According to DFT (r2SCAN), fluorine trapped by the niobium vacancy in cubic CNb (space group Fm-3m, No. 225) (F next to 5 Nb and 7 C, host C displaced off the lattice sites) has a Bader charge of F of -0.86 e and a Bader volume of F of 10.6 Å³.